First-principles data

trigonal CuNiCo₄ (space group P3m1, #156) | PBEsol | net spin moment of the cell: 42.31 μB | largest spin moment on one atom: 1.669 μB
ecandrewsite (TiZnO₃), Zn-site vanadium, 7.14% V | r2SCAN | net spin moment of the cell: 3 μB | largest spin moment on one atom: 2.109 μB
monoclinic In₂Si₂O₇ (space group C2/m, #12), In-site Pt, 1 in 6 | r2SCAN+D3(BJ)-ATM | net spin moment of the cell: 1 μB | largest spin moment on one atom: 0.602 μB
zircon-type VYO₄, vanadium-site Pt, 16.7% Pt | LDA+U | net spin moment of the cell: 1 μB | largest spin moment on one atom: 0.430 μB
orthorhombic Ag₂MgGeS₄ (space group Pmn2₁, #31), Ge-site Sb, 1 in 4 | HSE06 | net spin moment of the cell: 1 μB | largest spin moment on one atom: 0.196 μB
RbSnCl3 (space group R-3), neutral Sn-on-Cl antisite, 30-atom cell | PBEsol | net spin moment of the cell: 1 μB | largest spin moment on one atom: 0.312 μB
cubic PbNiK₂N₆O₁₂ (space group Fm3̄, #202), neutral K-site vacancy, 44-atom cell | vdW-DF-cx | net spin moment of the cell: 3 μB | largest spin moment on one atom: 1.029 μB
Na2LaYSe4 (space group P2/m), Br substituting for Se (next to 1 La, 3 Na and 2 Y), 1 in 16 | LDA (remark: doubtful) | net spin moment of the cell: 0.000 μB | largest spin moment on one atom: 0.000 μB
monoclinic TiSi₃O₈ (space group C2, #5), neutral Si-site vacancy (site 1 of 2), 24-atom cell | optB88-vdW | net spin moment of the cell: 2 μB | largest spin moment on one atom: 0.853 μB
monoclinic Lu₂Si₂O₇ (space group P2₁/m, #11), O-site N (site 5 of 5), 1 in 28 | r2SCAN | net spin moment of the cell: 1 μB | largest spin moment on one atom: 0.591 μB
α-V₂Cu₃O₈ (space group P1̄, #2), Cu-site B (5-fold site), 1 in 6 | EV93 (remark: doubtful: the moment doesn't fit the electron count, so bands are partly filled on this k-mesh) | net spin moment of the cell: 3.384 μB | largest spin moment on one atom: 0.594 μB
β-Si₃N₄, Si-site Cd, 1 in 18 | WC (remark: doubtful: the moment doesn't fit the electron count, so bands are partly filled on this k-mesh) | net spin moment of the cell: 1.664 μB | largest spin moment on one atom: 0.202 μB
monoclinic fergusonite NbLuO₄, O-site P (4-fold site), 12.5% P | AM05 | net spin moment of the cell: 0.999 μB | largest spin moment on one atom: 0.281 μB
Ba3MnNb2O9 (space group P-3m1), neutral Nb vacancy, 30-atom cell | r2SCAN+rVV10 | net spin moment of the cell: 5 μB | largest spin moment on one atom: 2.576 μB
Ti2HgCl4 (space group P-1), S substituting for Cl (site 2 of 2), 1 in 16 | HSE06+D3(BJ) | net spin moment of the cell: 1 μB | largest spin moment on one atom: 1.438 μB
hexagonal GaYO₃ (space group P6₃cm, #185), Ga-site C, 1 in 6 | PBEsol (remark: doubtful) | net spin moment of the cell: 0.159 μB | largest spin moment on one atom: 0.009 μB
cubic InLaF₆ (space group Fm3̄m, #225), F-site S, 1 in 24 | PBEsol | net spin moment of the cell: 1 μB | largest spin moment on one atom: 0.676 μB
Cr₂NbSe₆, neutral Se-site vacancy (next to 2 Cr and 1 Nb) in a sheet, 27-atom cell | WC (remark: doubtful) | net spin moment of the cell: 15.03 μB
2H-MoS2 (space group P63/mmc), Ce substituting for Mo, 1 in 8 | r2SCAN+D3(BJ) (remark: doubtful: the moment doesn't fit the electron count, so bands are partly filled on this k-mesh) | net spin moment of the cell: 0.812 μB | largest spin moment on one atom: 0.116 μB
tetragonal TiZr₂GeO₈ (space group I4̄, #82), neutral native Zr interstitial, 24-atom cell | r2SCAN+D3(BJ) | net spin moment of the cell: 0.000 μB | largest spin moment on one atom: 0.732 μB
rhombohedral Al₃InP₃As (space group R3m, #160), neutral In-site vacancy, 32-atom cell | r2SCAN+D3(BJ) (remark: doubtful: the moment doesn't fit the electron count, so bands are partly filled on this k-mesh) | net spin moment of the cell: 1.152 μB | largest spin moment on one atom: 0.280 μB
monoclinic SiO₂ (space group Cc, #9), Si-site Sb (site 2 of 2), 1 in 12 | N12 | net spin moment of the cell: 1 μB | largest spin moment on one atom: 0.225 μB
SnHfS₄, S-site P (next to 1 Hf and 2 Sn) in a sheet, 6.25% P | r2SCAN | net spin moment of the cell: 1 μB | largest spin moment on one atom: 0.500 μB
rhombohedral Cu₃YSe₃ (space group R3̄, #148), Cu-site Ni, 1 in 12 | r2SCAN | net spin moment of the cell: 1 μB | largest spin moment on one atom: 0.861 μB
stannite CdCu₂SiTe₄, Cd-site Bi, 1 in 4 | PBEsol (remark: doubtful) | net spin moment of the cell: 0.331 μB | largest spin moment on one atom: 0.079 μB
monoclinic Mo₄SSe₂Te₅ (space group Cm, #8), Se-site N (site 2 of 2), 1 in 4 | r2SCAN+rVV10 (remark: doubtful) | net spin moment of the cell: 0.125 μB | largest spin moment on one atom: 0.025 μB
Mg3HgS4 (space group Cmmm), P substituting for S (next to 2 Hg and 4 Mg), 1 in 16 | r2SCAN+D4 (remark: doubtful: the moment doesn't fit the electron count, so bands are partly filled on this k-mesh) | net spin moment of the cell: 0.556 μB | largest spin moment on one atom: 0.119 μB
wolframite-type WMgO₄, W-site Ag, 1 in 4 | PBEsol | net spin moment of the cell: 1 μB | largest spin moment on one atom: 0.349 μB
rhombohedral ordered Sc₀.₅Ga₀.₅N (space group R3̄m, #166), neutral Sc-site vacancy, 28-atom cell | r2SCAN (remark: doubtful: the moment doesn't fit the electron count, so bands are partly filled on this k-mesh) | net spin moment of the cell: 2.501 μB | largest spin moment on one atom: 0.241 μB
γ-GaSe (space group R3m, #160), Se-site Co (site 2 of 2), 1 in 14 | LDA | net spin moment of the cell: 0.945 μB | largest spin moment on one atom: 1.022 μB
orthorhombic Cu₂MgSiS₄ (space group Pmn2₁, #31), Cu-site Re, 1 in 8 | optB86b-vdW | net spin moment of the cell: 1.998 μB
Sr2RuAlO6 (space group Fm-3m), neutral Al vacancy, 40-atom cell | N12 (remark: not the ground state; doubtful: the moment doesn't fit the electron count, so bands are partly filled on this k-mesh) | net spin moment of the cell: 5.553 μB | largest spin moment on one atom: 0.999 μB